Calculated properties

formula & space group & theory & result \\
\hline
Mn3Sn2Se2 & R-3m, rhombohedral & r²SCAN & interband part of Im ε(ω) at a photon energy of 3 eV 12; interband part of Im ε(ω) at a photon energy of 5 eV 8.0 \\
La4Y3ScTe8 & R-3m, rhombohedral & r²SCAN+rVV10 & interband part of Im ε(ω) at a photon energy of 0.5 eV 13; interband part of Im ε(ω) at a photon energy of 0.75 eV 4.3; interband part of Im ε(ω) at a photon energy of 1 eV 3.1; interband part of Im ε(ω) at a photon energy of 1.25 eV 2.8; interband part of Im ε(ω) at a photon energy of 1.5 eV 2.9; interband part of Im ε(ω) at a photon energy of 2 eV 3.2 \\